Task: estimate the HSE06@PBE result for the (010) surface of Li4SiGeO6 [Cm] (4.7 Å film).
Answer: IP 7.23 eV